{"formula": "CaIr4Zn8", "sg": "I4/mmm", "xc": "hybrid DFT (HSE06)", "stiffness matrix element C33 [GPa]": 281.8, "stiffness matrix element C44 [GPa]": 67.54, "isotropic Poisson ratio (VRH)": 0.293}
{"formula": "Sc5Co4Cu", "sg": "P4/mmm", "xc": "DFT (PBEsol)", "stiffness matrix element C33 [GPa]": 193.6, "stiffness matrix element C44 [GPa]": 54.89, "isotropic Poisson ratio (VRH)": 0.305, "polycrystalline longitudinal sound velocity [km/s]": 5.783, "transverse elastic wave velocity in the polycrystal [km/s]": 3.060, "θD^el [K]": 413.8}